Calculated properties

Formula  Case  Theory  Remark  Result
t-phase Hf0.5Zr0.5O2 (space group P42/nmc) with 6.25 cation% La and 6.25 cation% Ta  fully relaxed, single Hf14Zr14La2Ta2O64 SQS  r²SCAN+rVV10  this method missed its lab check  mean static relative permittivity at constant strain 53.3; ε_min^S (static, smallest principal value) 22.1; second-largest principal static permittivity at constant strain 68.4; largest principal low-frequency dielectric constant, clamped (fixed strain) 69.5
TiO2 (anatase, 8 f.u.) with Sb on 2 of the Ti sites and N on 2 of the O sites  lowest arrangement found, stress-free, space group Pm, the ideal anatase cell's axes a ≤ b, single domain at 0 K and fixed strain  GGA-PBEsol  the same calculation in r2SCAN+rVV10 missed its lab check; a very soft mode makes the permittivity uncertain along one axis; functionals disagree over twofold along one direction; functionals disagree on whether it's polar; the cell is polar, so this may be a frozen ferroelectric's response  average total (electronic + ionic) dielectric constant 177; total (electronic + ionic) dielectric constant along a 51.0; static permittivity in the b direction 459; static relative permittivity along the c axis 21.5
rock-salt MgO with 4 Be for Mg in 16 formula units  one quasi-random cell, (111) film at -1% biaxial strain, space group P1, pseudocubic axes a ≤ b ≤ c, single domain at 0 K and fixed strain  GGA-PBEsol  the same calculation in r2SCAN+rVV10 missed its lab check; for one orientation of the dopants; r2SCAN+rVV10 misses the rise in permittivity seen in real (Be,Mg)O films  average total (electronic + ionic) dielectric constant 10.1; static out-of-plane permittivity 9.42; total (electronic + ionic) dielectric constant along a 9.62; static permittivity in the b direction 10.2; static relative permittivity along the c axis 10.5
polar orthorhombic (Pca21) Hf0.5Zr0.5O2 with Mg on 3.12% of the cation sites and compensating vacancies on 1.56% of the O sites  (111) film, εxx = εyy = +3%, single SQS cell (Zr16Hf15MgO63)  DFT-LDA  not checked against measurements  mean static relative permittivity at constant strain 27.9; clamped out-of-plane dielectric constant of the film (static) 26.9; tr(ε∞)/3 5.24; ε11^S (static, a = long axis) 22.0; static dielectric tensor component ε22 at constant strain 30.8; ε33^S (static, polar axis c) 30.8
polar orthorhombic (Pca21) ZrO2 with Yb on 6.25% of the cation sites and compensating vacancies on 1.56% of the O sites  fully relaxed, single Zr30Yb2O63 SQS  GGA-PBEsol  -  mean static relative permittivity at constant strain 26.3; ε11^S (static, a = long axis) 22.3; static dielectric tensor component ε22 at constant strain 28.1; ε33^S (static, polar axis c) 28.4
monoclinic (P21/c) HfO2 with Lu on 6.25% of the cation sites and Ta on 6.25% of the cation sites  stress-free, one quasi-random Hf28Lu2Ta2O64 cell  DFT-LDA  -  mean static relative permittivity at constant strain 17.8; ε_min^S (static, smallest principal value) 14.4; second-largest principal static permittivity at constant strain 18.6; largest principal low-frequency dielectric constant, clamped (fixed strain) 20.5
SrTiO3 in the perovskite structure with 1 La and 1 Al substituting for Sr and Ti, respectively, per 4 f.u.  lowest-energy site configuration examined, film of (001) orientation biaxially strained to +3%, P1 space group, pseudocubic axes with b ≥ a, single domain at 0 K with the lattice held fixed  DFT-LDA  the same calculation in r2SCAN+rVV10 missed its lab check; for one orientation of the dopants; the cell is polar, so this may be a frozen ferroelectric's response; omits the quantum motion that keeps real SrTiO3 non-polar  average total (electronic + ionic) dielectric constant 83.0; static out-of-plane permittivity 43.6; total (electronic + ionic) dielectric constant along a 90.1; static permittivity in the b direction 115; static relative permittivity along the c axis 43.6
polar orthorhombic (Pca21) ZrO2 with Sr on 3.12% of the cation sites and compensating vacancies on 1.56% of the O sites  (111) film, εxx = εyy = -1%, single SQS cell (Zr31SrO63)  DFT-LDA  not checked against measurements  mean static relative permittivity at constant strain 24.2; clamped out-of-plane dielectric constant of the film (static) 25.1; tr(ε∞)/3 5.43; ε11^S (static, a = long axis) 20.8; static dielectric tensor component ε22 at constant strain 25.3; ε33^S (static, polar axis c) 26.6
Sb-doped m-Hf0.5Zr0.5O2 (P21/c), 12.5 cat% Sb, with 3.12% compensating O vacancies  fully relaxed, single Hf14Zr14Sb4O62 SQS  r²SCAN+rVV10  -  mean static relative permittivity at constant strain 21.3; ε_min^S (static, smallest principal value) 17.5; second-largest principal static permittivity at constant strain 21.7; largest principal low-frequency dielectric constant, clamped (fixed strain) 24.7
polar orthorhombic (Pca21) HfO2 with Ca on 9.38% of the cation sites and compensating vacancies on 4.69% of the O sites  fully relaxed, single Hf29Ca3O61 SQS  GGA-PBEsol  the polar phase is strongly distorted; a more distorted form of the stress-free polar phase is lower; linear only in small fields  mean static relative permittivity at constant strain 26.1; ε11^S (static, a = long axis) 21.4; static dielectric tensor component ε22 at constant strain 24.9; ε33^S (static, polar axis c) 31.9
polar orthorhombic (Pca21) Hf0.5Zr0.5O2 with Mg on 6.25% of the cation sites and compensating vacancies on 3.12% of the O sites  (001) film at +2% biaxial strain, one quasi-random Hf15Zr15Mg2O62 cell  r²SCAN  not checked against measurements  mean static relative permittivity at constant strain 26.0; clamped out-of-plane dielectric constant of the film (static) 28.1; tr(ε∞)/3 4.71; ε11^S (static, a = long axis) 21.3; static dielectric tensor component ε22 at constant strain 28.7; ε33^S (static, polar axis c) 28.1
tetragonal (P42/nmc) ZrO2 with Al on 12.5% of the cation sites and F on 6.25% of the anion sites  stress-free, one quasi-random Zr28Al4O60F4 cell  DFT-LDA  the same calculation in r2SCAN+rVV10 missed its lab check; the tetragonal cell is distorted, and is tetragonal only on average  mean static relative permittivity at constant strain 35.3; ε_min^S (static, smallest principal value) 19.4; second-largest principal static permittivity at constant strain 39.5; largest principal low-frequency dielectric constant, clamped (fixed strain) 47.0
rutile TiO2 with 2 Al for Ti and 1 O vacancy in 8 formula units  lowest arrangement found, (110) film clamped to the lattice of RuO2, space group Cm, the ideal rutile cell's axes a ≤ b, single domain at 0 K and fixed strain  r²SCAN+rVV10 with PBEsol's Born charges and ε∞  this method missed its lab check; the cell is polar, so this may be a frozen ferroelectric's response; undoped rutile TiO2 comes out much too soft  average total (electronic + ionic) dielectric constant 42.3; static out-of-plane permittivity 31.6; total (electronic + ionic) dielectric constant along a 32.0; static permittivity in the b direction 32.0; static relative permittivity along the c axis 62.9
rutile-phase TiO2  (111) film at 25% of the full misfit strain on IrO2, space group C2/m, ideal rutile axes with a ≤ b, single domain, T = 0 K, constant strain  GGA-PBEsol  the same calculation in r2SCAN+rVV10 missed its lab check; its symmetry isn't settled; undoped rutile TiO2 comes out much too soft  average total (electronic + ionic) dielectric constant 378; static out-of-plane permittivity 441; total (electronic + ionic) dielectric constant along a 219; static permittivity in the b direction 219; static relative permittivity along the c axis 700
monoclinic (P21/c) ZrO2 with Al on 6.25% of the cation sites and W on 3.12% of the cation sites  stress-free, one quasi-random Zr29Al2WO64 cell  DFT-LDA  -  mean static relative permittivity at constant strain 19.8; ε_min^S (static, smallest principal value) 16.3; second-largest principal static permittivity at constant strain 20.6; largest principal low-frequency dielectric constant, clamped (fixed strain) 22.5
polar orthorhombic (Pca21) Hf0.5Zr0.5O2 with Ba on 9.38% of the cation sites and compensating vacancies on 4.69% of the O sites  stress-free, one quasi-random Zr15Hf14Ba3O61 cell  r²SCAN+rVV10  a more distorted form of the stress-free polar phase is lower  mean static relative permittivity at constant strain 26.2; ε11^S (static, a = long axis) 22.5; static dielectric tensor component ε22 at constant strain 24.2; ε33^S (static, polar axis c) 32.0
3.12 cat.% Gd + 3.12 cat.% Sc co-doped tetragonal Hf0.5Zr0.5O2 (P42/nmc) with compensating O vacancies on 1.56% of O sites  fully relaxed, single Hf15Zr15GdScO63 SQS  DFT-LDA  the same calculation in r2SCAN+rVV10 missed its lab check; functionals disagree widely  mean static relative permittivity at constant strain 42.0; ε_min^S (static, smallest principal value) 20.9; second-largest principal static permittivity at constant strain 50.1; largest principal low-frequency dielectric constant, clamped (fixed strain) 54.9
polar orthorhombic (Pca21) ZrO2 with Sc on 12.5% of the cation sites and F on 6.25% of the anion sites  stress-free, one quasi-random Zr28Sc4O60F4 cell  r²SCAN+rVV10  -  mean static relative permittivity at constant strain 23.2; ε11^S (static, a = long axis) 20.2; static dielectric tensor component ε22 at constant strain 24.1; ε33^S (static, polar axis c) 25.4
polar orthorhombic (Pca21) Hf0.5Zr0.5O2 with Er on 12.5% of the cation sites and compensating vacancies on 3.12% of the O sites  fully relaxed, single Hf14Zr14Er4O62 SQS  DFT-LDA  -  mean static relative permittivity at constant strain 24.9; ε11^S (static, a = long axis) 20.8; static dielectric tensor component ε22 at constant strain 24.9; ε33^S (static, polar axis c) 29.0
monoclinic (P21/c) Hf0.5Zr0.5O2 with Ge on 6.25% of the cation sites  clamped to the polar phase's (111) plane at -1% biaxial strain, in its own lowest orientation, one quasi-random Hf15Zr15Ge2O64 cell  r²SCAN+rVV10  not checked against measurements; the monoclinic phase is strongly distorted  mean static relative permittivity at constant strain 23.1; static relative permittivity perpendicular to the film, strain fixed, long axis ~55° and twofold axis ~55° from the normal, normal in its acute angle 21.6; tr(ε∞)/3 4.69; ε_min^S (static, smallest principal value) 16.2; second-largest principal static permittivity at constant strain 22.9; largest principal low-frequency dielectric constant, clamped (fixed strain) 30.2
t-phase ZrO2 (space group P42/nmc) with 25 cation% Ce  fully relaxed, single Zr24Ce8O64 SQS  DFT-LDA  the same calculation in r2SCAN+rVV10 missed its lab check  mean static relative permittivity at constant strain 37.3; ε_min^S (static, smallest principal value) 26.1; second-largest principal static permittivity at constant strain 41.2; largest principal low-frequency dielectric constant, clamped (fixed strain) 44.7
rocksalt MgO  (111) film clamped to the lattice of TiN, space group R-3m, pseudocubic axes a ≤ b ≤ c, single domain at 0 K and fixed strain  DFT-LDA  not checked against measurements; functionals give different space groups; r2SCAN+rVV10 misses the rise in permittivity seen in real (Be,Mg)O films  average total (electronic + ionic) dielectric constant 9.55; static out-of-plane permittivity 9.54; total (electronic + ionic) dielectric constant along a 9.55; static permittivity in the b direction 9.55; static relative permittivity along the c axis 9.55
monoclinic ZrO2, space group P21/c, with Si substituted on 6.25% of the cation sublattice  epitaxial constraint: polar phase (001), biaxial strain +1%, orientation of lowest energy for this phase, 1 SQS, Zr30Si2O64  GGA-PBEsol  not checked against measurements  mean static relative permittivity at constant strain 19.4; out-of-plane static dielectric constant at constant strain, long and twofold axes lying in the film plane 21.9; tr(ε∞)/3 5.17; ε_min^S (static, smallest principal value) 16.8; second-largest principal static permittivity at constant strain 19.3; largest principal low-frequency dielectric constant, clamped (fixed strain) 21.9
carbon-doped ZrO2 in the polar Pca2_1 phase, C on 3.12% of cation sites  fully relaxed, single Zr31CO64 SQS  GGA-PBEsol  -  mean static relative permittivity at constant strain 25.5; ε11^S (static, a = long axis) 22.2; static dielectric tensor component ε22 at constant strain 26.8; ε33^S (static, polar axis c) 27.4
titanium-doped Hf0.5Zr0.5O2 in the polar Pca2_1 phase, Ti on 6.25% of cation sites  (001) film, εxx = εyy = 0%, single SQS cell (Hf15Zr15Ti2O64)  r²SCAN+rVV10  not checked against measurements  mean static relative permittivity at constant strain 25.3; clamped out-of-plane dielectric constant of the film (static) 26.6; tr(ε∞)/3 5.02; ε11^S (static, a = long axis) 21.7; static dielectric tensor component ε22 at constant strain 27.5; ε33^S (static, polar axis c) 26.6
perovskite SrTiO3 with 5 Hf for Ti in 8 formula units  one quasi-random cell, stress-free, space group P1, pseudocubic axes a ≤ b ≤ c, single domain at 0 K and fixed strain  DFT-LDA  the same calculation in r2SCAN+rVV10 missed its lab check; the cell is polar, so this may be a frozen ferroelectric's response; omits the quantum motion that keeps real SrTiO3 non-polar  average total (electronic + ionic) dielectric constant 46.8; total (electronic + ionic) dielectric constant along a 43.6; static permittivity in the b direction 46.2; static relative permittivity along the c axis 50.6
TiO2 (anatase, 8 f.u.) with Al on 2 of the Ti sites and F on 2 of the O sites  space group P2221, lowest-energy configuration sampled, fully relaxed at zero pressure, a ≤ b in the parent anatase frame, single domain, strain held fixed, 0 K  r²SCAN+rVV10 with PBEsol's Born charges and ε∞  this method missed its lab check  average total (electronic + ionic) dielectric constant 29.3; total (electronic + ionic) dielectric constant along a 36.8; static permittivity in the b direction 36.8; static relative permittivity along the c axis 14.3
monoclinic Hf0.5Zr0.5O2, space group P21/c, with Si substituted on 18.8% of the cation sublattice  fully relaxed, single Hf13Zr13Si6O64 SQS  HSE  -  mean static relative permittivity at constant strain 17.8; ε_min^S (static, smallest principal value) 15.9; second-largest principal static permittivity at constant strain 17.9; largest principal low-frequency dielectric constant, clamped (fixed strain) 19.7
B-doped m-Hf0.5Zr0.5O2 (P21/c), 6.25 cat% B, with 1.56% compensating O vacancies  fully relaxed, single Hf15Zr15B2O63 SQS  GGA-PBEsol  -  mean static relative permittivity at constant strain 18.4; ε_min^S (static, smallest principal value) 15.9; second-largest principal static permittivity at constant strain 19.1; largest principal low-frequency dielectric constant, clamped (fixed strain) 20.4
tetragonal P42/nmc HfO2 co-doped with Sc on 6.25% of cation sites and F on 3.12% of anion sites  fully relaxed, single Hf30Sc2O62F2 SQS  r²SCAN+rVV10  this method missed its lab check  mean static relative permittivity at constant strain 68.0; ε_min^S (static, smallest principal value) 17.7; second-largest principal static permittivity at constant strain 68.8; largest principal low-frequency dielectric constant, clamped (fixed strain) 117.4
monoclinic (P21/c) Hf0.5Zr0.5O2 with Nd on 18.8% of the cation sites and compensating vacancies on 4.69% of the O sites  stress-free, one quasi-random Hf13Zr13Nd6O61 cell  GGA-PBEsol  a more distorted form of the stress-free monoclinic phase is lower  mean static relative permittivity at constant strain 19.5; ε_min^S (static, smallest principal value) 17.1; second-largest principal static permittivity at constant strain 20.2; largest principal low-frequency dielectric constant, clamped (fixed strain) 21.3
polar orthorhombic (Pca21) HfO2 with Dy on 6.25% of the cation sites and compensating vacancies on 1.56% of the O sites  fully relaxed, single Hf30Dy2O63 SQS  DFT-LDA  -  mean static relative permittivity at constant strain 21.2; ε11^S (static, a = long axis) 18.9; static dielectric tensor component ε22 at constant strain 23.0; ε33^S (static, polar axis c) 21.9